DFT results

- BaSrMgSb2 (Cmc2_1): r2SCAN+rVV10 shifted to the HSE06 gap calculated onset above band gap 0.57 eV, onset of direct absorption at 10 per μm 2.21 eV, direct absorption at 589 nm 5.5 per μm, efficiency of an ideal solar cell 0.5 μm thick by direct absorption 18.9 %
- ZrFe4Ge2 (Pnnm): r2SCAN magnetisation 1.15 T, spin polarisation at Fermi level 4 %